Simulation summary

alpha-quartz silicon(IV) oxide, Hf at the Si position paired with B at the Si position, charge -1, atom: B with 4 O at 1.46 to 1.49 Å, part of the defect | PBEsol ΔSCF on r2SCAN geometries (remark: such values missed their lab check, which had only other elements) | core-level B 1s binding-energy shift (relative to B on Si's site at charge -1): -0.37 eV